Cl on O's site in amorphous In-Ga-Zn oxide (In:Ga:Zn = 2:1:2), at an O site originally bonded to Zn at 1.88 Å, Ga at 2.07 Å, In at 2.16 Å, In at 2.34 Å
functional: HSE06
remark: a learned potential made the glass; not checked against measurements; one site in one model; one of its charges may have a lower form; includes a lasting rearrangement of the glass
trap depth E_c − E_t (+1/−1): -0.64 eV